Q: What does r2SCAN give for Na_B in cubic BAs (net charge -2, off-centre Na in the optimised geometry, akin to an interstitial with an adjacent vacancy)?
A: The on-site force constant of Na (softest direction) is 6.3 eV/Å², the on-site force constant of Na (intermediate direction) is 14.3 eV/Å² and the on-site force constant of Na (stiffest direction) is 14.3 eV/Å².

Task: estimate the r2SCAN result for Na on Ge's site in diamond-cubic Ge [Fd-3m] (charge -3, Na relaxed off the site, like an interstitial beside a vacancy) (remark: rough, as an atom is too loosely held to be harmonic).
Answer: on-site force constant of Na (softest direction) 2.1 eV/Å², on-site force constant of Na (intermediate direction) 2.1 eV/Å² and on-site force constant of Na (stiffest direction) 5.9 eV/Å²